Q: What does DFT (PBEsol) give for a neutral O vacancy (next to 1 Al, 2 Ga and 1 In) in InGa<sub>2</sub>AlO<sub>6</sub> (space group Cm, monoclinic) (30-atom simulation cell, with respect to the elemental phases)?
A: The formation energy is 3.68 eV.

Q: What does DFT (PBE) give for a neutral Pd vacancy in Pd (space group Fm-3m) (27-atom cell, from the pure elements)?
A: The formation energy is 1.29 eV.
Experiment gives Pd (fcc, Fm-3m) a vacancy formation energy of 1.85 eV.

Q: What does SevenNet-0 (machine-learned potential) give for a neutral La vacancy in rock salt lanthanum arsenide (supercell of 32 atoms, under lanthanum-rich conditions)?
A: The formation energy is 4.93 eV.

Task: estimate the optB88-vdW result for a neutral Ti vacancy (site 2 of 2) in HfWTi<sub>2</sub>O<sub>8</sub> (space group Cmm2, orthorhombic) (24-atom simulation cell, with respect to the elemental phases) (remark: doubtful: it includes the strain energy of another functional's geometry).
Answer: formation energy 4.15 eV

Q: What does DFT (PBE) give for neutral antisite Nb on the Zr sublattice in HfNbZr<sub>2</sub>O<sub>8</sub> (space group Fmm2, orthorhombic) (24-atom simulation cell, with respect to the elemental phases) (remark: doubtful: it includes the strain energy of another functional's geometry)?
A: The formation energy is 3.32 eV.

Q: What does DFT (PBEsol) give for a neutral H interstitial in Ca2Ti2MnO8 (space group C2/m) (26-atom cell, from the pure elements)?
A: The formation energy is 0.42 eV.

Task: estimate the DFT (PBE) result for a neutral Ti vacancy (site 3 of 3) in HfTi<sub>3</sub>Si<sub>4</sub> (space group Pm, monoclinic) (32-atom simulation cell, with respect to the elemental phases) (remark: doubtful: it includes the strain energy of another functional's geometry).
Answer: formation energy 3.23 eV

Task: estimate the DFT (PBEsol) result for neutral antisite Fe on the Mn sublattice in FeMn (space group Pm-3m, cubic) (supercell of 32 atoms, under iron-rich conditions).
Answer: formation energy 0.09 eV

Q: What does SevenNet-0+D3(BJ) (machine-learned potential) give for a neutral O vacancy (site 5 of 8) in Sc<sub>3</sub>Zn<sub>2</sub>InO<sub>8</sub> (space group Cm, monoclinic) (28-atom simulation cell, with respect to the elemental phases)?
A: The formation energy is 4.61 eV.

Task: estimate the DFT (PBEsol) result for a neutral Si vacancy (site 12 of 13) in Ge<sub>3</sub>Si<sub>13</sub> (space group Cm, monoclinic) (supercell of 32 atoms, under germanium-rich conditions).
Answer: formation energy 2.95 eV

Q: What does DFT (PBEsol) give for a neutral N interstitial in Hf3Ge2 (space group P4/mbm) (30-atom cell, Hf-rich)?
A: The formation energy is -2.59 eV.

Q: What does PET-MAD-S 1.6+D3(BJ) (machine-learned potential) give for a neutral Ga-on-In antisite (next to 1 Ga and 3 S) in In2Ga2SSe3 (space group P3m1) (32-atom cell, from the pure elements)?
A: The formation energy is -0.08 eV.